Computed values

## KNaLi2Be4Sb3P (space group Cm)
r2SCAN results
remark: doubtful: the cell and its end members may not have kept one structure
energy of mixing from KNaLi2Be4P4 and KNaLi2Be4Sb4 in the C2/m structure: 24.50 meV/atom

## Be$_{4}$Li$_{2}$NaKSbP$_{3}$ (space group Cm)
PET-OMAD-S (machine-learned potential) results
remark: doubtful: the cell and its end members may not have kept one structure
energy of mixing from KNaLi2Be4P4 and KNaLi2Be4Sb4 in the C2/m structure: 28.42 meV/atom